Zr4GaSi, (101) thin film, about 8 Å thick (on the ordered crystal's own axes), with Al for the outermost Ga by hybrid DFT (HSE06) → theoretical energy band gap 0.00 eV
BaMnCO3F2 (P63/m), Sr substituting for Ba, 1 in 6 by PBEsol+DMFT → largest paramagnetic-state d-shell local moment at long times 4.879 μ_B, largest instantaneous d-electron local moment 4.891 μ_B
ordered K0.5Na0.5LiS (P4mm), neutral K_{Na} defect, 24-atom cell by HISS → theoretical widest DOS gap near the Fermi level E_F 4.392 eV, theoretical energy separation between the highest filled and lowest empty states 4.392 eV
Lu6RuO12 (R-3) by PBEsol+DMFT → largest paramagnetic-state d-shell local moment at long times 1.736 μ_B, largest instantaneous d-electron local moment 2.273 μ_B
MoIr (P4/mmm), (110) face, 5.8 Å film by DFT (r2SCAN) → mean nearest-neighbor separation 2.694 Å, geometric slab thickness excluding atomic radii 3.808 Å, closest atom–atom distance 2.679 Å
SrVNiAs2 (I-4m2) by PBEsol+DMFT → largest paramagnetic-state d-shell local moment at long times 1.008 μ_B, largest instantaneous d-electron local moment 2.132 μ_B
Ca5MgSe6 (P-62m) by hybrid DFT (HSE06) → average volume per atom 30.8 Å³ per atom
YbCuAs2 (P4/nmm), (100) face, 5.8 Å film by DFT (PBEsol) → E_surf 1.30 J/m^2
galena (PbS) (Fm-3m), Sn substituting for Pb, 12.5% Sn by DFT-LDA (remark: doubtful: the cell, or its vacuum, may be too small for this result) → theoretical energy separation between the highest filled and lowest empty states 0.000 eV
TeS2 (C2), nanosheet, 1 layer by DFT-LDA → m_h* (harmonic average over directions) 1.238 m_0
YSc2PtGa3Ge2 (Amm2), (010) face, 11.9 Å film by r2SCAN+SOC → density of states within about 0.2 eV of the Fermi energy 0.188 states/eV per atom
Fe3CoNi3 (R3m) by DFT (r2SCAN) → average volume per atom 11.2 Å³ per atom